Calculated properties

barium copper silicide Ba₂Cu₅Si₄ (C2/m)
functional: DFT-r2SCAN
reflectance (λ = 450 nm): 42 %
reflectance (λ = 550 nm): 47 %
reflectance (λ = 633 nm): 49 %
reflectance (λ = 650 nm): 49 %

Ta3Nb2Au2 (P-1)
functional: DFT-r2SCAN
reflectance (λ = 450 nm): 54 %
reflectance (λ = 550 nm): 61 %
reflectance (λ = 633 nm): 65 %
reflectance (λ = 650 nm): 65 %

PrZn₁₁ intermetallic (I4₁/amd)
functional: DFT-r2SCAN
reflectance (λ = 450 nm): 71 %
reflectance (λ = 550 nm): 68 %
reflectance (λ = 633 nm): 65 %
reflectance (λ = 650 nm): 65 %

Rh₂AgZn₉ intermetallic (P4/mmm)
functional: DFT-r2SCAN
reflectance (λ = 450 nm): 48 %
reflectance (λ = 550 nm): 60 %
reflectance (λ = 633 nm): 66 %
reflectance (λ = 650 nm): 68 %

Sc₂Zn₃Ga₃ intermetallic (Pmmm)
functional: DFT-r2SCAN
reflectance (λ = 450 nm): 64 %
reflectance (λ = 550 nm): 62 %
reflectance (λ = 633 nm): 58 %
reflectance (λ = 650 nm): 57 %

Pd₄Au₄In intermetallic (I4/mmm)
functional: DFT-r2SCAN
reflectance (λ = 450 nm): 48 %
reflectance (λ = 550 nm): 54 %
reflectance (λ = 633 nm): 60 %
reflectance (λ = 650 nm): 61 %

scandium platinum germanide Sc₂Pt₃Ge₂ (Pbam)
functional: DFT-r2SCAN
reflectance (λ = 450 nm): 46 %
reflectance (λ = 550 nm): 51 %
reflectance (λ = 633 nm): 53 %
reflectance (λ = 650 nm): 53 %

Mg₅In₄ intermetallic (P6₃/mcm)
functional: DFT-r2SCAN
reflectance (λ = 450 nm): 86 %
reflectance (λ = 550 nm): 87 %
reflectance (λ = 633 nm): 87 %
reflectance (λ = 650 nm): 88 %

YCuAu intermetallic (Cmcm)
functional: DFT-r2SCAN
reflectance (λ = 450 nm): 47 %
reflectance (λ = 550 nm): 44 %
reflectance (λ = 633 nm): 46 %
reflectance (λ = 650 nm): 48 %

NiPdB (P21/m)
functional: DFT-r2SCAN
reflectance (λ = 450 nm): 56 %
reflectance (λ = 550 nm): 53 %
reflectance (λ = 633 nm): 55 %
reflectance (λ = 650 nm): 56 %

HfPt5Al (P4/mmm)
functional: DFT-r2SCAN
reflectance (λ = 450 nm): 63 %
reflectance (λ = 550 nm): 59 %
reflectance (λ = 633 nm): 58 %
reflectance (λ = 650 nm): 57 %

ScHfTi intermetallic (Cmcm)
functional: DFT-r2SCAN
reflectance (λ = 450 nm): 53 %
reflectance (λ = 550 nm): 56 %
reflectance (λ = 633 nm): 56 %
reflectance (λ = 650 nm): 54 %

ThTiPt₄Al₂ intermetallic (R-3m)
functional: DFT-r2SCAN
reflectance (λ = 450 nm): 48 %
reflectance (λ = 550 nm): 53 %
reflectance (λ = 633 nm): 57 %
reflectance (λ = 650 nm): 57 %

magnesium zirconium nitride MgZr₂N₃ (Pnma)
functional: DFT-r2SCAN
reflectance (λ = 450 nm): 17 %
reflectance (λ = 550 nm): 9 %
reflectance (λ = 633 nm): 40 %
reflectance (λ = 650 nm): 43 %

CrNiRh2 (P4/mmm)
functional: DFT-r2SCAN
reflectance (λ = 450 nm): 72 %
reflectance (λ = 550 nm): 68 %
reflectance (λ = 633 nm): 66 %
reflectance (λ = 650 nm): 65 %

Tl₂Pb₇ intermetallic (P-31m)
functional: DFT-r2SCAN
reflectance (λ = 450 nm): 72 %
reflectance (λ = 550 nm): 71 %
reflectance (λ = 633 nm): 69 %
reflectance (λ = 650 nm): 69 %